Simulation summary

At the PET-OMAD-S (machine-learned potential) level, neutral Cu on the Ti site in tetragonal ordered Zr₀.₅Ti₀.₅PdCuAl (P4̄m2) (32-atom supercell, elemental reference states) shows a formation energy E_f of 1.3 eV.
According to r2SCAN+D3(BJ)-ATM+SOC, a neutral interstitial N atom in tetragonal ScSbTe (I4/mmm) (30-atom supercell, elemental reference states) (remark: doubtful: it includes the strain energy of another functional's geometry) has a formation energy E_f of 1.4 eV.
At the SevenNet-l3i5 (machine-learned potential) level, the neutral Pt vacancy in orthorhombic MnPt₂Cu₅ intermetallic (Pbam) (32-atom supercell, elemental reference states) shows a formation energy E_f of 2.1 eV.
At the DFT (r2SCAN) level, neutral Se on the Sc site in tetragonal yttrium scandium selenide YScSe₂ (P4/mmm) (32-atom supercell, elemental reference states) (remark: doubtful) shows a formation energy E_f of 0.6 eV.
According to rVV10, a neutral Nb vacancy (site 1 of 2) in Nb2WSe2Te4 (P3m1) (36-atom cell, from the pure elements) has a formation energy E_f of 1.8 eV.
At the DFT (PBEsol) level, a neutral Sb vacancy (next to 5 La and 1 Y) in La3YSb4 (Cmmm) (32-atom cell, from the pure elements) shows a formation energy E_f of 3.0 eV.
According to optB88-vdW, the neutral Mg vacancy in tetragonal Mg₂Sc₃Ag intermetallic (P4/mmm) (24-atom supercell, elemental reference states) (remark: doubtful: it includes the strain energy of another functional's geometry) has a formation energy E_f of 1.5 eV.
At the DFT (r2SCAN) level, the neutral H vacancy (site 2 of 2) in monoclinic CsH₄MnO₂F₄ (C2/c) (24-atom supercell, elemental reference states) (remark: doubtful: it includes the strain energy of another functional's geometry) shows a formation energy E_f of 1.5 eV.
At the r2SCAN-L level, neutral Al on the Ga site in tetragonal beryllium gallium aluminum telluride BeGaAlTe₄ (I4̄) (35-atom supercell, elemental reference states) (remark: doubtful: it includes the strain energy of another functional's geometry) shows a formation energy E_f of -0.4 eV.
According to DFT (r2SCAN), the neutral O vacancy in rhombohedral SrB₂MnO₆ (R3̄) (40-atom supercell, elemental reference states) has a formation energy E_f of 2.8 eV.
At the PET-OMat-S (machine-learned potential) level, neutral Ti on the Co site (next to 8 Co, 3 Nb and 1 Ti) in rhombohedral TiTaNb₂Co₁₂ intermetallic (R3m) (48-atom supercell, elemental reference states) (remark: doubtful: the cells may differ in a second way, such as a distortion that only some of them made, so their differences needn't come from the stated change) shows a formation energy E_f of 0.3 eV.
According to DFT (PBEsol), a neutral O vacancy (site 2 of 8) in Cd4Sn5GeO16 (P-1) (52-atom cell, from the pure elements) (remark: doubtful: the cell isn't fully relaxed) has a formation energy E_f of 3.4 eV.
At the DFT (r2SCAN) level, a neutral Mg self-interstitial in orthorhombic Mg₂Ag₅Cu intermetallic (Pbam) (32-atom supercell, elemental reference states) (remark: doubtful: a label or description may not fit the structure that was computed) shows a formation energy E_f of 1.7 eV.
At the PET-OMAD-S (machine-learned potential) level, the neutral Y vacancy in tetragonal SrYGa intermetallic (P4/nmm) (24-atom supercell, elemental reference states) shows a formation energy E_f of 2.1 eV.
According to DFT-LDA, a neutral In self-interstitial in tetragonal Ca₂CoIn₈ intermetallic (P4/mmm) (33-atom supercell, elemental reference states) (remark: doubtful: it includes the strain energy of another functional's geometry) has a formation energy E_f of 1.2 eV.
According to BLYP, neutral Mo on the Cu site (next to 4 Cu, 4 Mo and 4 Pt) in tetragonal Mo₃Pt₂Cu₃ intermetallic (P4̄m2) (32-atom supercell, elemental reference states) (remark: doubtful: it includes the strain energy of another functional's geometry) has a formation energy E_f of 0.1 eV.
According to DFT (r2SCAN), neutral Hf on the Zr site (next to 2 C and 4 N) in triclinic Hf₃Zr₃CN₃ (P1) (30-atom supercell, elemental reference states) has a formation energy E_f of 0.1 eV.
At the PET-OMat-S (machine-learned potential) level, a neutral Se vacancy (site 3 of 4) in Mg2PbSnSe4 (Pmm2) (32-atom cell, from the pure elements) shows a formation energy E_f of 2.4 eV.
At the DFT-LDA level, the neutral Se vacancy (site 2 of 3) in rhombohedral La₈Ge₃Se₅ (R3̄m) (32-atom supercell, elemental reference states) (remark: doubtful: it includes the strain energy of another functional's geometry) shows a formation energy E_f of 5.1 eV.
At the MACE-MPA-0 (machine-learned potential) level, neutral Ge on the Ni site in cubic nickel digermanide (Fm3̄m) (24-site supercell, μ_Ni at the Ni-rich limit) shows a formation energy E_f of 2.3 eV.
At the hybrid DFT (HSE06) level, the neutral Cu vacancy in tetragonal PdNiCu intermetallic (I4mm) (27-atom supercell, elemental reference states) (remark: doubtful: it includes the strain energy of another functional's geometry) shows a formation energy E_f of -0.5 eV.
At the r2SCAN+rVV10 level, neutral Cr on the Nb site in monoclinic niobium molybdenum chromium nitride Nb₂MoCrN₄ (C2/m) (32-atom supercell, elemental reference states) (remark: doubtful) shows a formation energy E_f of 2.0 eV.
According to DFT (r2SCAN), a neutral Nb interstitial in AlNbCN (P3m1) (36-atom cell, from the pure elements) (remark: doubtful: a reported test of magnetic order or of stability may not show what is said of it) has a formation energy E_f of 2.4 eV.
According to r2SCAN+D3(BJ)-ATM, a neutral Cd vacancy (site 3 of 3) in Cd3Hg3S5Se (P1) (36-atom cell, from the pure elements) has a formation energy E_f of 4.0 eV.
According to MACE-MPA-0 (machine-learned potential), a neutral Se vacancy (site 2 of 3) in Ta2Se3Te (P-6m2) (36-atom cell, from the pure elements) (remark: doubtful: it includes the strain energy of another functional's geometry) has a formation energy E_f of 2.3 eV.
According to MACE-MPA-0 (machine-learned potential), the neutral O vacancy (site 3 of 3) in monoclinic BaGeAs₂O₈ (C2/m) (36-atom supercell, elemental reference states) has a formation energy E_f of 2.5 eV.
At the r2SCAN+D3(BJ) level, a neutral vacancy (site 3 of 4) in monoclinic elemental iodine (C2) (24-atom supercell, elemental reference states) shows a formation energy E_f of 0.8 eV.
According to DFT-LDA, a neutral interstitial O atom in hexagonal ScHfPd₄Ga₂ intermetallic (P6̄m2) (32-atom supercell, elemental reference states) (remark: doubtful: it includes the strain energy of another functional's geometry) has a formation energy E_f of -3.6 eV.
According to SCAN+rVV10, a neutral interstitial F atom in orthorhombic radium hafnium sulfide RaHfS₃ (Amm2) (30-atom supercell, elemental reference states) (remark: doubtful: it includes the strain energy of another functional's geometry) has a formation energy E_f of -2.0 eV.
At the hybrid DFT (HSE06) level, the neutral As vacancy (site 2 of 2) in orthorhombic Sc₄As₃Se (Cmmm) (32-atom supercell, elemental reference states) (remark: doubtful: it includes the strain energy of another functional's geometry) shows a formation energy E_f of 3.8 eV.
At the MACE-MPA-0 (machine-learned potential) level, neutral Ge on the Te site (next to 3 Sb) in a sheet of GST-124 (28-atom supercell, elemental reference states) shows a formation energy E_f of 1.1 eV.
According to vdW-DF, neutral Ag on the Sn site in rhombohedral silver tin selenide Ag₃SnSe₃ (R3̄) (28-atom supercell, elemental reference states) (remark: doubtful: it includes the strain energy of another functional's geometry) has a formation energy E_f of 0.5 eV.